Pd6PtSi [R-3] was studied in r2SCAN, where its Pd 4d PDOS at EF (states/eV/Pd atom) equals 0.39, its Pt 5d PDOS at EF (states/eV/Pt atom) equals 1.10 and its Si 3p PDOS at EF (states/eV/Si atom) equals 0.14.
Within r2SCAN, the La-Ru-Rh-Au compound La₆Ru₂RhAu [#146] is found to have a La 5d PDOS at EF (states/eV/La atom) of 0.54, a La 4f PDOS at EF (states/eV/La atom) of 0.056, a Ru 4d PDOS at EF (states/eV/Ru atom) of 0.22, a Rh 4d PDOS at EF (states/eV/Rh atom) of 0.13 and an Au 5d PDOS at EF (states/eV/Au atom) of 0.034.
Within r2SCAN, Ti2Nb6Ru [C2/m] is found to have a Ti 3d PDOS at EF (states/eV/Ti atom) of 1.25, a Nb 4d PDOS at EF (states/eV/Nb atom) of 0.96 and a Ru 4d PDOS at EF (states/eV/Ru atom) of 0.38.
Within r2SCAN, the La-Pd-Zn compound La₂PdZn₂ [#12] is found to have a La 5d PDOS at EF (states/eV/La atom) of 1.02, a La 4f PDOS at EF (states/eV/La atom) of 0.12, a Pd 4d PDOS at EF (states/eV/Pd atom) of 0.13 and a Zn 3d PDOS at EF (states/eV/Zn atom) of 0.009.
LaAcTh2Sb4 [P2/m] was studied in r2SCAN+rVV10, where its Sb 5s PDOS at EF (states/eV/Sb atom) equals 0.004 and its Sb 5p PDOS at EF (states/eV/Sb atom) equals 0.088.
Within r2SCAN, Ba5Au4Zn [P4/mmm] is found to have a Ba 5d PDOS at EF (states/eV/Ba atom) of 1.06, an Au 5d PDOS at EF (states/eV/Au atom) of 0.054 and a Zn 3d PDOS at EF (states/eV/Zn atom) of 0.007.
Ca₃Pd₂As₄ (calcium palladium arsenide) [#12] was studied in r2SCAN, where its Ca 3d PDOS at EF (states/eV/Ca atom) equals 0.14, its Pd 4d PDOS at EF (states/eV/Pd atom) equals 0.26, its As 4s PDOS at EF (states/eV/As atom) equals 0.023 and its As 4p PDOS at EF (states/eV/As atom) equals 0.27.
Within r2SCAN, Ba₂Pt₆SnP (barium platinum tin phosphide) [#12] is found to have a Ba 5d PDOS at EF (states/eV/Ba atom) of 0.20, a Pt 5d PDOS at EF (states/eV/Pt atom) of 0.23, a Sn 5s PDOS at EF (states/eV/Sn atom) of 0.027, a Sn 5p PDOS at EF (states/eV/Sn atom) of 0.44 and a P 3p PDOS at EF (states/eV/P atom) of 0.23.
the Zr-Co-Pd compound Zr₄CoPd [#124] was studied in r2SCAN, where its Zr 4d PDOS at EF (states/eV/Zr atom) equals 1.13, its Co 3d PDOS at EF (states/eV/Co atom) equals 0.80 and its Pd 4d PDOS at EF (states/eV/Pd atom) equals 0.13.
Co7Ir3 [C2/m] was studied in r2SCAN, where its Co 3d PDOS at EF (states/eV/Co atom) equals 0.76 and its Ir 5d PDOS at EF (states/eV/Ir atom) equals 0.71.
Within r2SCAN+rVV10, CoCrSe4 [P2/m] is found to have a Co 3d PDOS at EF (states/eV/Co atom) of 0.92, a Cr 3d PDOS at EF (states/eV/Cr atom) of 0.40 and a Se 4p PDOS at EF (states/eV/Se atom) of 0.49.
Within r2SCAN, Zr₄W₂Ga₃C₃ (zirconium tungsten gallium carbide) [#15] is found to have a Zr 4d PDOS at EF (states/eV/Zr atom) of 0.45, a W 5d PDOS at EF (states/eV/W atom) of 0.47, a Ga 4s PDOS at EF (states/eV/Ga atom) of 0.014, a Ga 4p PDOS at EF (states/eV/Ga atom) of 0.16 and a C 2p PDOS at EF (states/eV/C atom) of 0.058.
the Ni-Cu compound Ni₃Cu [#123] was studied in r2SCAN, where its Ni 3d PDOS at EF (states/eV/Ni atom) equals 0.86 and its Cu 3d PDOS at EF (states/eV/Cu atom) equals 0.17.
the Ta-W-Mo compound Ta₂WMo [#225] was studied in r2SCAN, where its Ta 5d PDOS at EF (states/eV/Ta atom) equals 0.46, its W 5d PDOS at EF (states/eV/W atom) equals 0.76 and its Mo 4d PDOS at EF (states/eV/Mo atom) equals 0.73.
YInGe₂ (yttrium indium germanide) [#123] was studied in r2SCAN, where its Y 4d PDOS at EF (states/eV/Y atom) equals 0.40, its In 5s PDOS at EF (states/eV/In atom) equals 0.081, its In 5p PDOS at EF (states/eV/In atom) equals 0.22, its Ge 4s PDOS at EF (states/eV/Ge atom) equals 0.083 and its Ge 4p PDOS at EF (states/eV/Ge atom) equals 0.42.
Within r2SCAN, BiNbNiSe₃ (bismuth niobium nickel selenide) [#11] is found to have a Bi 6s PDOS at EF (states/eV/Bi atom) of 0.008, a Bi 6p PDOS at EF (states/eV/Bi atom) of 0.76, a Ni 3d PDOS at EF (states/eV/Ni atom) of 0.42, a Nb 4d PDOS at EF (states/eV/Nb atom) of 0.53 and a Se 4p PDOS at EF (states/eV/Se atom) of 0.16.
TiPdZnIn [F-43m] was studied in r2SCAN, where its Ti 3d PDOS at EF (states/eV/Ti atom) equals 1.25, its Pd 4d PDOS at EF (states/eV/Pd atom) equals 0.22, its Zn 3d PDOS at EF (states/eV/Zn atom) equals 0.008, its In 5s PDOS at EF (states/eV/In atom) equals 0.021 and its In 5p PDOS at EF (states/eV/In atom) equals 0.19.
the La-Ag-Sn compound LaAg₂Sn₂ [#12] was studied in r2SCAN, where its La 5d PDOS at EF (states/eV/La atom) equals 0.46, its La 4f PDOS at EF (states/eV/La atom) equals 0.089, its Ag 4d PDOS at EF (states/eV/Ag atom) equals 0.045, its Sn 5s PDOS at EF (states/eV/Sn atom) equals 0.030 and its Sn 5p PDOS at EF (states/eV/Sn atom) equals 0.32.
Ir2MoGa [P4/mmm] was studied in r2SCAN, where its Ir 5d PDOS at EF (states/eV/Ir atom) equals 0.27, its Mo 4d PDOS at EF (states/eV/Mo atom) equals 0.64, its Ga 4s PDOS at EF (states/eV/Ga atom) equals 0.019 and its Ga 4p PDOS at EF (states/eV/Ga atom) equals 0.092.
the Ca-Rh compound CaRh₂ [#194] was studied in r2SCAN, where its Ca 3d PDOS at EF (states/eV/Ca atom) equals 0.13 and its Rh 4d PDOS at EF (states/eV/Rh atom) equals 0.76.
the Sr-La-Sn compound SrLaSn [#194] was studied in r2SCAN, where its Sr 4d PDOS at EF (states/eV/Sr atom) equals 0.67, its La 5d PDOS at EF (states/eV/La atom) equals 1.13, its La 4f PDOS at EF (states/eV/La atom) equals 0.12, its Sn 5s PDOS at EF (states/eV/Sn atom) equals 0.021 and its Sn 5p PDOS at EF (states/eV/Sn atom) equals 0.17.
the Hf-Pd-Au compound HfPd₅Au₆ [#71] was studied in r2SCAN, where its Hf 5d PDOS at EF (states/eV/Hf atom) equals 0.62, its Pd 4d PDOS at EF (states/eV/Pd atom) equals 0.32 and its Au 5d PDOS at EF (states/eV/Au atom) equals 0.12.
NiRh2Sn4 [C2/m] was studied in r2SCAN, where its Ni 3d PDOS at EF (states/eV/Ni atom) equals 0.42, its Rh 4d PDOS at EF (states/eV/Rh atom) equals 0.36, its Sn 5s PDOS at EF (states/eV/Sn atom) equals 0.052 and its Sn 5p PDOS at EF (states/eV/Sn atom) equals 0.29.
the Ta-V-Ru compound Ta₃VRu [#12] was studied in r2SCAN, where its Ta 5d PDOS at EF (states/eV/Ta atom) equals 0.47, its V 3d PDOS at EF (states/eV/V atom) equals 0.80 and its Ru 4d PDOS at EF (states/eV/Ru atom) equals 0.21.
Within r2SCAN, the Mg-Pt compound Mg₆Pt [#63] is found to have a Pt 5d PDOS at EF (states/eV/Pt atom) of 0.13.
the Ca-Zn-Al compound Ca₂Zn₃Al [#8] was studied in r2SCAN, where its Ca 3d PDOS at EF (states/eV/Ca atom) equals 0.47, its Zn 3d PDOS at EF (states/eV/Zn atom) equals 0.006 and its Al 3p PDOS at EF (states/eV/Al atom) equals 0.38.
the Ba-Mg-Zn compound BaMg₂Zn₉ [#166] was studied in r2SCAN, where its Ba 5d PDOS at EF (states/eV/Ba atom) equals 0.56 and its Zn 3d PDOS at EF (states/eV/Zn atom) equals 0.006.
La₂Pt₈As (lanthanum platinum arsenide) [#38] was studied in r2SCAN, where its La 5d PDOS at EF (states/eV/La atom) equals 0.30, its La 4f PDOS at EF (states/eV/La atom) equals 0.042, its Pt 5d PDOS at EF (states/eV/Pt atom) equals 0.34, its As 4s PDOS at EF (states/eV/As atom) equals 0.046 and its As 4p PDOS at EF (states/eV/As atom) equals 0.26.
Within r2SCAN, Y₄Fe₇Ge₆ (yttrium iron germanide) [#229] is found to have an Y 4d PDOS at EF (states/eV/Y atom) of 0.54, a Fe 3d PDOS at EF (states/eV/Fe atom) of 0.69, a Ge 4s PDOS at EF (states/eV/Ge atom) of 0.015 and a Ge 4p PDOS at EF (states/eV/Ge atom) of 0.28.
Within r2SCAN, La₃NiSi₃ (lanthanum nickel silicide) [#44] is found to have a La 5d PDOS at EF (states/eV/La atom) of 0.85, a La 4f PDOS at EF (states/eV/La atom) of 0.074, a Ni 3d PDOS at EF (states/eV/Ni atom) of 0.39 and a Si 3p PDOS at EF (states/eV/Si atom) of 0.25.
Within r2SCAN, CuAg8 [C2/m] is found to have a Cu 3d PDOS at EF (states/eV/Cu atom) of 0.084 and an Ag 4d PDOS at EF (states/eV/Ag atom) of 0.039.
Ni₂SiP [#14] was studied in r2SCAN, where its Ni 3d PDOS at EF (states/eV/Ni atom) equals 0.41, its Si 3p PDOS at EF (states/eV/Si atom) equals 0.27 and its P 3p PDOS at EF (states/eV/P atom) equals 0.34.